Simulation summary

According to r2SCAN, Ba2Ca6Rh (Fm-3m, #225) has an average atomic basin volume of barium from Bader analysis of 44.6 Å^3, an average atomic basin volume of calcium from Bader analysis of 38.5 Å^3 and an average atomic basin volume of rhodium from Bader analysis of 68.2 Å^3. According to r2SCAN, NbFe4Ni (F-43m, #216) has an average atomic basin volume of niobium from Bader analysis of 14.0 Å^3, an average atomic basin volume of iron from Bader analysis of 12.1 Å^3 and an average atomic basin volume of nickel from Bader analysis of 13.4 Å^3. At the r2SCAN+rVV10 level, Rb2HfBrCl5 (I4mm, #107) shows an average atomic basin volume of rubidium from Bader analysis of 27.9 Å^3, an average atomic basin volume of hafnium from Bader analysis of 11.4 Å^3, an average atomic basin volume of bromine from Bader analysis of 35.4 Å^3 and an average atomic basin volume of chlorine from Bader analysis of 31.5 Å^3. At the r2SCAN level, AgCr2PaO8 (I-4m2, #119) shows an average atomic basin volume of silver from Bader analysis of 15.7 Å^3, an average atomic basin volume of chromium from Bader analysis of 7.7 Å^3, an average atomic basin volume of protactinium from Bader analysis of 15.2 Å^3 and an average atomic basin volume of oxygen from Bader analysis of 14.2 Å^3. According to r2SCAN+rVV10, BaYbCdSbP (Cmc21) has an average atomic basin volume of barium from Bader analysis of 29.2 Å^3, an average atomic basin volume of ytterbium from Bader analysis of 17.5 Å^3, an average atomic basin volume of cadmium from Bader analysis of 22.4 Å^3, an average atomic basin volume of antimony from Bader analysis of 43.9 Å^3 and an average atomic basin volume of phosphorus from Bader analysis of 31.4 Å^3. According to r2SCAN, Sr2Pd4In3Ga (P-4m2) has an average atomic basin volume of strontium from Bader analysis of 19.8 Å^3, an average atomic basin volume of palladium from Bader analysis of 25.2 Å^3, an average atomic basin volume of indium from Bader analysis of 22.4 Å^3 and an average atomic basin volume of gallium from Bader analysis of 19.9 Å^3. At the r2SCAN level, Ba3YIn2O6 (P-3m1, #164) shows an average atomic basin volume of barium from Bader analysis of 25.3 Å^3, an average atomic basin volume of yttrium from Bader analysis of 11.7 Å^3, an average atomic basin volume of indium from Bader analysis of 26.2 Å^3 and an average atomic basin volume of oxygen from Bader analysis of 15.3 Å^3. At the r2SCAN level, Rb2BO2(OH) (Pnma, #62) shows an average atomic basin volume of rubidium from Bader analysis of 26.0 Å^3, an average atomic basin volume of hydrogen from Bader analysis of 1.5 Å^3, an average atomic basin volume of boron from Bader analysis of 1.9 Å^3 and an average atomic basin volume of oxygen from Bader analysis of 18.4 Å^3. According to r2SCAN, Co23B6 (Fm-3m) has an average atomic basin volume of cobalt from Bader analysis of 10.2 Å^3 and an average atomic basin volume of boron from Bader analysis of 7.4 Å^3. According to r2SCAN, Mg2RhPt (P4/mmm) has an average atomic basin volume of magnesium from Bader analysis of 5.0 Å^3, an average atomic basin volume of rhodium from Bader analysis of 23.6 Å^3 and an average atomic basin volume of platinum from Bader analysis of 26.3 Å^3. At the r2SCAN level, WCoRh2 (Amm2, #38) shows an average atomic basin volume of tungsten from Bader analysis of 13.4 Å^3, an average atomic basin volume of cobalt from Bader analysis of 11.0 Å^3 and an average atomic basin volume of rhodium from Bader analysis of 14.6 Å^3. According to r2SCAN+rVV10, C5H4BrNO (Pna21, #33) has an average atomic basin volume of carbon from Bader analysis of 9.8 Å^3, an average atomic basin volume of hydrogen from Bader analysis of 5.2 Å^3, an average atomic basin volume of oxygen from Bader analysis of 17.8 Å^3, an average atomic basin volume of nitrogen from Bader analysis of 14.3 Å^3 and an average atomic basin volume of bromine from Bader analysis of 33.8 Å^3. At the r2SCAN+rVV10 level, Ag2GeSbTe4 (P2/m) shows an average atomic basin volume of silver from Bader analysis of 20.2 Å^3, an average atomic basin volume of germanium from Bader analysis of 19.9 Å^3, an average atomic basin volume of antimony from Bader analysis of 24.5 Å^3 and an average atomic basin volume of tellurium from Bader analysis of 31.4 Å^3. According to r2SCAN, Au4SnBi (F-43m, #216) has an average atomic basin volume of gold from Bader analysis of 20.1 Å^3, an average atomic basin volume of tin from Bader analysis of 22.5 Å^3 and an average atomic basin volume of bismuth from Bader analysis of 24.4 Å^3. According to r2SCAN+rVV10, RbLi2SbS4 (I-42m) has an average atomic basin volume of rubidium from Bader analysis of 25.3 Å^3, an average atomic basin volume of lithium from Bader analysis of 4.3 Å^3, an average atomic basin volume of antimony from Bader analysis of 18.2 Å^3 and an average atomic basin volume of sulfur from Bader analysis of 36.1 Å^3. At the r2SCAN level, La2CuScSe5 (Cmc21, #36) shows an average atomic basin volume of lanthanum from Bader analysis of 21.5 Å^3, an average atomic basin volume of copper from Bader analysis of 14.1 Å^3, an average atomic basin volume of scandium from Bader analysis of 10.9 Å^3 and an average atomic basin volume of selenium from Bader analysis of 29.6 Å^3.